| Crystal | Space group | System | Theory | Result |
|---|---|---|---|---|
| Ni3AuSn2 | P63/mmc | +1.5% biaxial strain in the (0001) plane | DFT (r2SCAN) | a 5.177 Å; lattice parameter c 8.702 Å; theoretical density 10.04 g/cm3; average nearest-neighbor distance 2.606 Å; shortest bond length from Ni to its first coordination sphere 2.589 Å; largest Ni–ligand distance in the first coordination shell 2.639 Å |
| Ni10Pd4CoFe | #12 | +1% uniaxial strain along [010], other dimensions held | DFT-PBEsol | average nearest-neighbor distance 2.465 Å; shortest bond length from Ni to its first coordination sphere 2.435 Å; largest Ni–ligand distance in the first coordination shell 2.634 Å |
| La2CaSe3 | #164 | - | DFT-PBEsol | formation energy -2.02 eV per atom |
| Pt3Ag5 | P4/mmm | - | DFT (r2SCAN) | polycrystalline shear modulus in the Voigt-Reuss-Hill approximation 41.92 GPa; E_Hill 114.8 GPa; energy relative to the R-3m phase 46.36 meV per atom; VRH Poisson's ratio 0.370; longitudinal wave speed c_L in a polycrystal 3.779 km s⁻¹; transverse acoustic velocity v_T in polycrystalline form 1.718 km s⁻¹ |
| AgIr2LiO6 | #146 | +2% uniaxial strain along [11-20], other dimensions held | DFT-PBEsol | average DOS within approximately ±0.2 eV of the Fermi level 0.653 states/eV per atom; E_strained − E_unstrained 3.776 meV per atom; longitudinal stress in uniaxial tension (+) or compression (−) 6.074 GPa |
| cesium lead iodide (CsPbI3) | #63 | +1.6% biaxial strain in the (001) plane | DFT (r2SCAN) | a 4.859 Å; unit-cell parameter b 16.10 Å; lattice parameter c 12.27 Å; theoretical density 4.989 g/cm3; average nearest-neighbor distance 3.380 Å; shortest bond length from Cs to its first coordination sphere 3.887 Å |
| TlSe-type GaInTe2 | #140 | - | TM | theoretical bandgap energy 0.00 eV |
| CuMo2Al3 | #123 | +1% biaxial strain in the (001) plane | DFT (r2SCAN) | average volume per atom 15.0 A^3/atom |